Crystal, Case, Theory, Remark, Result
"silanol-terminated SiO2(101) in the α-cristobalite structure, αOH = 4.9 OH/nm² (single silanols only)", "reaction O-H* + Si(nPr)(OMe)3 → O-Si(nPr)(OMe)2* + MeOH (first ligand exchange), 1.63 nm² supercell", r2SCAN+rVV10, -, "Bader net atomic charge on the reacting Si atom, transition state 3.22 e"
amorphous Si3N4 surface with 4.3 NH2 nm⁻² and 4.3 NH nm⁻², "reaction [C2H3O2]* + MoCl5 → Cl* + [C2H3O2]MoCl4 at a full inhibitor layer of acetic acid (bound by AcOH + NH2* → C2H3O2* + NH3; 4.3 per nm²), less one molecule per cell,, surface cell area 1.16 nm²", r2SCAN+rVV10, one patch of a glass that a learned potential made; the slab has a lower form, Bader net atomic charge of the reacting Si at the saddle point 3.01 e; Bader net atomic charge of the reacting O at the saddle point -1.20 e; Bader net atomic charge of the reacting Mo at the saddle point 2.19 e; Bader net atomic charge of the reacting Cl at the saddle point -0.51 e